First-principles data

the monoclinic C1 N1 Nb1 Ti1(001) surface [C2/m, No. 12] (15.5 Å film) was studied in MACE-MPA-0 (machine-learned potential), where its surface energy equals 1.3 J/m².
Within vdW-DF-C09, orthorhombic Mo1 S8 Ta2 V1 [Pmm2, No. 25] is found to have a density of states within about 0.4 eV of the Fermi level of 0.511 states/eV per atom, a spin polarisation near the Fermi level of -6.29 % and a largest spin moment on one atom of 0.905 μB.
Within DFT (LDA), a neutral Si vacancy in Sr5Si2Bi [I4/mcm] (32-atom cell) is found to have a density of states within about 0.4 eV of the Fermi level of 0.465 states/eV per atom.
Within DFT-PBEsol, cubic Cu1 Hf1 Mg1 Zn1 [F-43m, No. 216] is found to have a lowest optical phonon at the zone centre (negative if imaginary) of 128.6 cm⁻¹.